Calculated properties

AsGa6P2Sb3 (space group P3m1) by PET-OMat-S (machine-learned potential) → elastic constant C44 29.40 GPa, Poisson's ratio (Hill average) 0.250, Vickers hardness (empirical estimate) 4.860 GPa, longitudinal speed of sound in a polycrystal 4.422 km/s, transverse speed of sound in a polycrystal 2.553 km/s, elastic Debye temperature 285.6 K
MgV2S6 (space group C2/m) by PBEsol+DMFT → largest lasting moment of a d shell in the paramagnet 0.000 μB, largest instantaneous moment of a d shell 1.708 μB